Calculated properties

Within r2SCAN, magnesium at the zinc position next to nitrogen at the oxygen position in wurtzite ZnO (remark: the host may rearrange around Mg_Zn–N_O(+3)) is found to have a metastable (+3/+2) level relative to the valence band maximum of -0.18 eV.